Calculations on Ca2IrAgN (P4/mmm) with MACE-MPA-0 (machine-learned potential) yield a V/N of 19.6 Å^3/atom. Calculations on PtCu2Al (Pmm2) with SCAN+rVV10 yield a V/N of 12.7 Å^3/atom. Calculations on NbIn3 (I4/mmm) with r2SCAN yield a V/N of 20.8 Å^3/atom. Calculations on CdPtH6 (R-3) with WC yield a V/N of 8.8 Å^3/atom.